{"compound": "In₃GaTe₄", "space_group": "Cmmm", "system": "substitutional Hg impurity at the Ga site, 1-in-4 replacement", "method": "vdW-DF2", "electronic density of states near the Fermi level (within about 0.4 eV) [states/eV per atom]": 0.411}
{"compound": "Ca2LaAl9", "space_group": "R-3m", "system": "Ba substituting for La, 1 in 4", "method": "r2SCAN+SOC", "electronic density of states near the Fermi level (within about 0.4 eV) [states/eV per atom]": 0.418}
{"compound": "Y₂CrMoCSi₂", "space_group": "Cm", "system": "substitutional W impurity at the Cr site, 1-in-4 replacement", "method": "HSE06", "electronic density of states near the Fermi level (within about 0.4 eV) [states/eV per atom]": 0.234}
{"compound": "PdAl6Ge2", "space_group": "P31m", "system": "neutral Ge-on-Al antisite (11-fold site), 27-atom cell", "method": "HSE03", "electronic density of states near the Fermi level (within about 0.4 eV) [states/eV per atom]": 0.280}
{"compound": "PtPd₁₂In₃", "space_group": "P4/mmm", "system": "substitutional Hg impurity at the In site (site 1 of 2), 1-in-6 replacement", "method": "PBEsol", "electronic density of states near the Fermi level (within about 0.4 eV) [states/eV per atom]": 0.968}
{"compound": "YAuIn", "space_group": "P31m", "system": "neutral Au on the In site, periodic cell with 27 atoms", "method": "PBEsol", "electronic density of states near the Fermi level (within about 0.4 eV) [states/eV per atom]": 0.484}
{"compound": "La₄BiAsPTe", "space_group": "P2/m", "method": "HSE12s", "electronic density of states near the Fermi level (within about 0.4 eV) [states/eV per atom]": 0.283, "formation energy referenced to the P2/m phases of La₄BiAs₂Te and La₄BiP₂Te [meV per atom]": 0.309}
{"compound": "La₂Ir₄GaSi₃", "space_group": "P-4m2", "system": "neutral Ir vacancy (site 2 of 3), periodic cell with 30 atoms", "method": "r2SCAN+SOC", "electronic density of states near the Fermi level (within about 0.4 eV) [states/eV per atom]": 0.532}
{"compound": "CaCo3B2", "space_group": "P6/mmm", "system": "neutral B vacancy, 36-atom cell", "method": "PBEsol", "electronic density of states near the Fermi level (within about 0.4 eV) [states/eV per atom]": 0.690}
{"compound": "HfZrO", "space_group": "P2₁/c", "system": "substitutional Nb impurity at the Zr site, 1-in-8 replacement", "method": "r²SCAN", "electronic density of states near the Fermi level (within about 0.4 eV) [states/eV per atom]": 0.344}
{"compound": "Pd₇Au₆Sn₃", "space_group": "P4/mmm", "method": "HSEsol", "electronic density of states near the Fermi level (within about 0.4 eV) [states/eV per atom]": 0.295}
{"compound": "MgYCu₂", "space_group": "Fm-3m", "method": "MS2", "remark": "doubtful: the k-mesh, or the interpolation on it, may be too coarse", "electronic density of states near the Fermi level (within about 0.4 eV) [states/eV per atom]": 0.674}
{"compound": "BaRh2GaAs", "space_group": "I4mm", "method": "MS0", "electronic density of states near the Fermi level (within about 0.4 eV) [states/eV per atom]": 0.289}
{"compound": "Co₅NiB₂", "space_group": "Pmn2₁", "method": "PBEsol", "electronic density of states near the Fermi level (within about 0.4 eV) [states/eV per atom]": 1.023, "degree of spin polarisation around EF [%]": -54.43, "maximum atom-resolved spin moment [μB]": 1.204}
{"compound": "Zr3TiVGe3", "space_group": "P-31m", "system": "As substituting for Ge, 1 in 12", "method": "r2SCAN+SOC", "electronic density of states near the Fermi level (within about 0.4 eV) [states/eV per atom]": 0.551}
{"compound": "NbWMoSe₆", "space_group": "Cm", "system": "substitutional N impurity at the Se site (site 3 of 6), 1-in-18 replacement", "method": "rVV10", "electronic density of states near the Fermi level (within about 0.4 eV) [states/eV per atom]": 0.452}
{"compound": "MgLa2MoO6", "space_group": "R-3", "system": "neutral La vacancy, 30-atom cell", "method": "PBEsol", "electronic density of states near the Fermi level (within about 0.4 eV) [states/eV per atom]": 0.367, "degree of spin polarisation around EF [%]": 63.41, "total spin moment per cell [μB]": 3, "maximum atom-resolved spin moment [μB]": 0.768}
{"compound": "CoCu₅Sn₆", "space_group": "R-3", "method": "rVV10", "electronic density of states near the Fermi level (within about 0.4 eV) [states/eV per atom]": 0.459}
{"compound": "TaW₂Mo₃", "space_group": "P4/mmm", "system": "substitutional Ti impurity at the Ta site, 1-in-4 replacement", "method": "HSE06", "electronic density of states near the Fermi level (within about 0.4 eV) [states/eV per atom]": 0.393}
{"compound": "Cr3Si-type Nb₃Si", "system": "substitutional Cr impurity at the Si site, 1-in-8 replacement", "method": "r²SCAN", "electronic density of states near the Fermi level (within about 0.4 eV) [states/eV per atom]": 0.918}
{"compound": "Fe₂PtPd", "space_group": "P2/m", "system": "substitutional Mo impurity at the Fe site (site 1 of 3), 1-in-16 replacement", "method": "MVS", "remark": "doubtful", "electronic density of states near the Fermi level (within about 0.4 eV) [states/eV per atom]": 0.634, "degree of spin polarisation around EF [%]": -48.99, "total spin moment per cell [μB]": 51.42, "maximum atom-resolved spin moment [μB]": 3.236}
{"compound": "BaOsBiO₆", "space_group": "P312", "system": "neutral F interstitial, periodic cell with 27 atoms", "method": "PBEsol", "electronic density of states near the Fermi level (within about 0.4 eV) [states/eV per atom]": 0.414, "degree of spin polarisation around EF [%]": 21.50, "total spin moment per cell [μB]": 1.796, "maximum atom-resolved spin moment [μB]": 0.296}
{"compound": "W₇Mo₅", "space_group": "Cmmm", "system": "neutral Mo on the W site (site 2 of 3), periodic cell with 24 atoms", "method": "r²SCAN", "electronic density of states near the Fermi level (within about 0.4 eV) [states/eV per atom]": 0.520}
{"compound": "MnPd14Ag", "space_group": "P4/mmm", "system": "neutral B interstitial, 32-atom cell", "method": "PBEsol", "electronic density of states near the Fermi level (within about 0.4 eV) [states/eV per atom]": 1.188, "degree of spin polarisation around EF [%]": 4.72, "maximum atom-resolved spin moment [μB]": 3.938}